[PBEsol+DMFT] intermetallic Ta4PdPt5 [Amm2, orthorhombic]: largest long-lived d-shell local moment in the paramagnetic state = 0.008 Bohr magnetons, largest instantaneous d-shell magnetic moment = 0.801 Bohr magnetons, effective mass enhancement = 1.004
[PBEsol+DMFT] intermetallic AlNi3Pt4 [I4/mmm, tetragonal]: largest long-lived d-shell local moment in the paramagnetic state = 0.373 Bohr magnetons, largest instantaneous d-shell magnetic moment = 1.065 Bohr magnetons, effective mass enhancement = 1.733
[PBEsol+DMFT] CoNiAl2 [P4/mmm]: largest long-lived d-shell local moment in the paramagnetic state = 0.220 Bohr magnetons, largest instantaneous d-shell magnetic moment = 1.328 Bohr magnetons, effective mass enhancement = 1.335
[PBEsol+DMFT] strontium niobium oxide Sr2NbO4 [I4/mmm, tetragonal], uniaxial strain ε = -1% along [110]: largest long-lived d-shell local moment in the paramagnetic state = 0.371 Bohr magnetons, largest instantaneous d-shell magnetic moment = 1.493 Bohr magnetons, effective mass enhancement = 1.409
[PBEsol+DMFT] LaRh2SiAs [I4mm, tetragonal]: largest long-lived d-shell local moment in the paramagnetic state = 0.088 Bohr magnetons, largest instantaneous d-shell magnetic moment = 1.190 Bohr magnetons, effective mass enhancement = 1.102
[PBEsol+DMFT] SrPbFeBiO6 [F-43m, cubic], at the lattice parameters of SrPbFeNbO6: largest long-lived d-shell local moment in the paramagnetic state = 4.496 Bohr magnetons, largest instantaneous d-shell magnetic moment = 4.551 Bohr magnetons
[PBEsol+DMFT] intermetallic ScNbSn [P4/nmm, tetragonal]: largest long-lived d-shell local moment in the paramagnetic state = 0.115 Bohr magnetons, largest instantaneous d-shell magnetic moment = 1.740 Bohr magnetons, effective mass enhancement = 1.047
[PBEsol+DMFT] intermetallic Co3Ga [Fm-3m, cubic]: largest long-lived d-shell local moment in the paramagnetic state = 1.653 Bohr magnetons, largest instantaneous d-shell magnetic moment = 1.893 Bohr magnetons, effective mass enhancement = 6.436
[PBEsol+DMFT] iron silicide FeSi4 [Fmmm, orthorhombic]: largest long-lived d-shell local moment in the paramagnetic state = 0.120 Bohr magnetons, largest instantaneous d-shell magnetic moment = 1.539 Bohr magnetons, effective mass enhancement = 1.116
[PBEsol+DMFT] rhenium iron boride ReFeB2 [Amm2, orthorhombic]: largest long-lived d-shell local moment in the paramagnetic state = 1.031 Bohr magnetons, largest instantaneous d-shell magnetic moment = 1.941 Bohr magnetons, effective mass enhancement = 2.204
[PBEsol+DMFT] MoSi5C6 [P3m1, trigonal]: largest long-lived d-shell local moment in the paramagnetic state = 0.160 Bohr magnetons, largest instantaneous d-shell magnetic moment = 1.751 Bohr magnetons, effective mass enhancement = 1.127
[PBEsol+DMFT] ordered Ta0.25Nb0.75C [I4/mmm, tetragonal]: largest long-lived d-shell local moment in the paramagnetic state = 0.025 Bohr magnetons, largest instantaneous d-shell magnetic moment = 1.653 Bohr magnetons, effective mass enhancement = 1.046